DFT results

amorphous InGaZnO4, Ga atom (with a share of the trapped electrons; neighbours O at 1.82, 1.95 and 1.95 Å; nearest metal Zn at 2.81 Å; 1.39 Å from the defect) at an O vacancy (charge 0; the missing O was bonded to 2 In, 1 Ga and 1 Zn; nearest metals Ga at 1.4 Å, In at 2.0 Å, Zn at 2.5 Å, In at 2.7 Å and Zn at 3.2 Å)
functional: HSE06 ΔSCF on r2SCAN geometries
remark: not checked against measurements; a learned potential made the glass
ΔBE(Ga 2p) relative to the Ga mean in the defect-free film: -0.64 eV

gaseous hafnium tetraiodide (HfI4), Hf atom (bonded to 4 I), isolated molecule
functional: PBEsol ΔSCF on r2SCAN+rVV10 geometries
remark: its lab check passed, but lacked some of these elements; its calibration, in a metal, may not carry over; less sure for a transition metal in a compound
Hf 4f7/2 photoelectron peak position on a vacuum-referenced binding-energy scale calibrated with one experimental line: 22.96 eV

two-atom system of uncharged O and F in free space, lowest electronic state found, relative to the separate atoms
functional: scalar-relativistic PBE0
remark: not checked against measurements
interaction energy at a separation of 0.8 Å: 22.64 eV
interaction energy at a separation of 0.9 Å: 9.583 eV
interaction energy at a separation of 1 Å: 2.882 eV
interaction energy at a separation of 1.1 Å: -0.414 eV
interaction energy at a separation of 1.2 Å: -1.874 eV

gas-phase EI fragmentation NbO(NH2)2 + e⁻ → [Nb(NH2)2]⁺ + O + 2e⁻
functional: ωB97M-V//ωB97X-D3(BJ)
remark: not checked against measurements
E_th (thermochemical, 0 K): 14.06 eV

β-Si3N4 in P63/m, C on Si's site next to a vacancy of N, charge +3, Cs symmetry, local vibrational mode: the highest of 2, mainly a stretch of N-C
functional: RPBE at r2SCAN's lattice
harmonic vibrational frequency: 1288 1/cm

alpha-Al2O3 in R-3c, no. 167, N_O, charge +2, spin 1/2, about C1 symmetry, nucleus: N with 1 O at 1.44 Å and 3 Al at 1.96 to 2.11 Å, part of the defect and with the most spin
functional: HSE06
p-orbital spin population in the atom's PAW sphere: 0.511 electrons

elementary step *Al(C2H5)2(acac) → *Al(C2H5)2 + *acac on the Al/Ir termination of IrAl(110), acac: acetylacetonate
functional: RPBE//rev-vdW-DF2
remark: the barrier may be far too high, as the path may not begin at the reactant's lowest pose
E_TS relative to the gas-phase reactant: 1.15 eV

the (301)[010] symmetric tilt grain boundary in C11b MoSi2
functional: PBEsol
remark: not checked against measurements
specific grain boundary energy: 1.855 J/m²

gas-phase reaction SbBr3 + H2O → SbBr2(OH) + HBr
functional: transition-state theory on PBE0-D3(BJ)
remark: not checked against measurements; the saddle lies below the separated products; the barrier from the reactants' complex may be much higher
log10 of the pseudo-first-order rate coefficient (s⁻¹) at 200 °C under 100 Pa of the co-reactant: -2.3
log10 of the pseudo-first-order rate coefficient (s⁻¹) at 300 °C under 100 Pa of the co-reactant: -1.4
log10 of the pseudo-first-order rate coefficient (s⁻¹) at 400 °C under 100 Pa of the co-reactant: -0.7

the reaction cyclo[CH2CH2CH2CH2CH2CH]* → cyclo[CH2CH2CH2CH2CHCH]* + H* on Co(0001)
functional: harmonic transition-state theory on RPBE//rev-vdW-DF2
log10 of the forward rate constant in s⁻¹ at 200 °C: 9.7
log10 of the forward rate constant in s⁻¹ at 300 °C: 10.3
log10 of the forward rate constant in s⁻¹ at 400 °C: 10.7
log10 of the reverse rate constant in s⁻¹ at 300 °C, per site at unit coverages: 8.3

O-site N dopant in amorphous InGaZnO (In/Ga/Zn = 3/1/2), at an O site originally bonded to Zn at 1.93 Å, In at 2.17 Å, Zn at 2.22 Å, In at 2.26 Å
functional: HISS
remark: a learned potential made the glass; not checked against measurements, and a related check on crystals missed; one site in one model
(+/-) CTL below the CBM: 0.81 eV
(+/-) CTL above the VBM: 2.06 eV

HCOOH* → CHOH* + O* on Rh(111) precovered with 9.9 CO/nm², 1.01 nm² cell
functional: rev-vdW-DF2
remark: this method missed its lab check on clean surfaces' barriers; the barrier may be too high, as the path starts above the reactants' lowest state; the clean surface's value is doubtful
coverage-induced shift of the transition-state energy from its clean-surface value, both relative to the gas phase: 0.80 eV

perovskite modification of SrTiO3, (110) film clamped to the lattice of LaNiO3, space group Imma, pseudocubic axes a ≤ b
functional: LDA
remark: the same calculation in r2SCAN+rVV10 missed its lab check; functionals disagree on whether it's polar; r2SCAN+rVV10 missed a lab check of how strain shifts anatase's soft mode; omits the quantum motion that keeps real SrTiO3 non-polar
soft-mode frequency (E ∥ a): 73 1/cm
soft-mode frequency (E ∥ b): 73 1/cm
frequency of the c-polarised soft phonon: 166 1/cm
soft-mode fraction of the ionic dielectric constant along a: 0.26
Δε_soft/ε_ion along b: 0.76
soft-mode share of the c-axis lattice permittivity: 0.60

H2O2 on θ-TaN(0001), clean Ta-terminated slab, coverage 1.12 per nm², reacted: split into 2 × OH (on Ta), 1 O-O bond opened
functional: RPBE
remark: the same calculation in r2SCAN+rVV10 missed its lab check; the surface is metastable, as it has a lower form
ΔE_ads, reactive, from the gas phase (exothermic < 0): -7.25 eV

symmetric tilt boundary Σ99 (557)[1-10] in Ir (fcc)
functional: r2SCAN
remark: not checked against measurements; a lower structure may exist
interfacial work of separation: 4.07 J/m²

amorphous phase of HfO2, one He atom, at one cell's bottleneck, in a ring of 4 Hf and 4 O atoms, centred 1.2 Å from the nearest atom of the undisturbed glass, closest contact He to Hf 2.06 Å, at the transition state
functional: r2SCAN+rVV10
remark: a learned potential made the glass; bonds of the glass change
Bader charge on He: -0.04 e
maximum host-atom displacement: 1.08 Å
strain energy stored in the glass: 1.08 eV

Al7BN8 in Cm, no. 8, Hf_Al, an ordered alloy, on the 4b site with 4 N neighbours at a mean 1.90 Å, in the growth that favours it most, with chemical potentials relative to the elements of -1.79 eV for Hf and -1.22 eV for Al
functional: r2SCAN with HSE06 band edges
remark: the host itself is unstable; the chemical potentials are unsure; not checked against measurements
E_f(q = -2, E_F = E_VBM): 11.90 eV
E_f(q = -3, E_F = E_VBM): 16.95 eV

gaseous butylphosphonic acid (BuPO3H2), P atom (bonded to 3 O and C), isolated molecule
functional: RPBE ΔSCF on r2SCAN+rVV10 geometries
P 2p3/2 photoelectron peak position on a vacuum-referenced binding-energy scale calibrated with one experimental line: 138.98 eV
E_B(P 2p3/2) − E_B(P 2p3/2 of P bonded to 3 H in gas-phase PH3): 1.94 eV

Lu5Ir2 in C2/c, no. 15, r2SCAN structure, axes b < c < a
functional: r2SCAN + Boltzmann transport with a constant mean free path
remark: this method missed its lab check
ordinary ⟨R_H⟩ (295 K, B → 0, orientation average): -5.40 ×10⁻¹⁰ m³/C

aqueous half-reaction [Au(OH)2(H2O)2]⁺ + 2 H⁺ + 2 e⁻ ⇌ [Au(H2O)2]⁺ + 2 H2O
functional: PBE0-D3(BJ)/SMD//B3LYP-D4 with 12 explicit outer waters
remark: the method's mean absolute error on like measurements is 0.19 V
E°_red (vs. SHE): 1.29 V

Mo in Im-3m, no. 229, exchange of a solute Ta atom with a neighboring Mo vacancy, 2.73 Å jump with fractional vector 0.5, 0.5, 0.5
functional: RPBE + a wind-force scattering model
remark: the same calculation in r2SCAN missed its lab check; its sign is often wrong in transition metals
wind effective charge–resistivity product K for current along the hop direction (negative if the atom is pushed with the electrons): 86 micro-ohm cm

a-In–Ga–Zn–O with cation ratio In:Ga:Zn = 5:1:3, In atom (bonded to 6 O; 3.46 Å from the defect) at interstitial H (charge -1; as H on metal; nearest metals Zn at 1.7 Å, In at 2.0 Å, In at 3.0 Å, Zn at 3.1 Å and In at 3.5 Å)
functional: LAK on r2SCAN geometries
remark: such values missed their lab check, which had only other elements; a learned potential made the glass; usually not the lowest form at this charge
¹¹⁵In NQCC (C_Q): -137 MHz

the gas-phase reaction TaCl4Br → TaCl4 + Br
functional: CCSD(T)//PBE0-D3(BJ)
bond dissociation enthalpy, ΔH_298: 283.6 kJ mol⁻¹

single F adsorbate per surface cell on the (110) surface of CsCl-type ScAl, 128 Å² surface cell
functional: r2SCAN
remark: not checked against measurements; the bare face reconstructs in this cell
k∥-conserving fraction of electron reflection: 0.84
interband reflection probability of electrons: 0.06